Simulation summary

Crystal	Space group	Method	Result
AgIn6Bi	P4/mmm	PBEsol	volume 25.0 Å³/atom
B2Ta2W	P4/mbm	PET-OMat-S (machine-learned potential)	C44 223.7 GPa; Poisson's ratio from the Hill-averaged bulk and shear moduli 0.223; speed of sound (longitudinal, polycrystalline) 5.982 km/s; transverse elastic wave velocity in the polycrystal 3.574 km/s; Debye temperature ΘD from the average sound velocity 509.8 K